formula, space group, case, theory, result, experiment
SnGe4, Imma, +1.2% biaxial strain in the (100) plane, r2SCAN meta-GGA, distance from Sn to its farthest first-shell neighbor 2.632 angstrom; out-of-plane strain normal to (100) -0.627 %, -
cotunnite (lead(II) chloride), -, -, DFT (PBEsol), elastic Debye temperature θ_D 148.0 K, "Debye temperature = 148.7 K (orthorhombic, 298 K, from elastic constants, from Hill average velocities, Brillouin scattering elastic constants)"